Computed values

crystal; symmetry; functional; remark; mh* (harmonic average over directions) [mₑ]
Al₆N₅P; P31m; LAK; doubtful; 0.906